amorphous InGaZnO4 of low density (5.24 g/cm³), O atom (bonded to 2 Ga and 1 Zn; 2.87 Å from the defect) at an O vacancy holding one H (charge -1; as H on metal; the missing O was bonded to 1 Ga and 2 Zn; nearest metals Zn at 1.3 Å, Zn at 1.6 Å, Ga at 1.7 Å, In at 3.1 Å and Zn at 3.5 Å) by LAK on r2SCAN geometries (remark: such values missed their lab check; a learned potential made the glass; metals trap two of the electrons, and in HSE06 such forms are almost never as stable as charge +1) => ¹⁷O C_Q 4.74 MHz